Computed values

gallium antimonide GaSb (F-43m), tensile loading in the [111] direction, uniaxial stress state
functional: r2SCAN
volume strain εV in tension at ε = 1%: 0.6 %
volume strain εV in tension at ε = 2.5%: 1.7 %
volume strain εV in tension at ε = 5%: 3.5 %
volume strain εV in tension at ε = 7.5%: 5.3 %
volume strain εV in tension at ε = 10%: 7.3 %
volume strain εV in tension at ε = 12.5%: 9.5 %

PtAl2 (Fm-3m), fluorite-type structure, in compression along [100], other stresses relaxed
functional: r2SCAN
remark: past the first instability in r2SCAN
relative volume change at 24% compressive strain: -8.6 %
relative volume change at 26% compressive strain: -9.7 %
relative volume change at 28% compressive strain: -10.9 %
relative volume change at 30% compressive strain: -12.0 %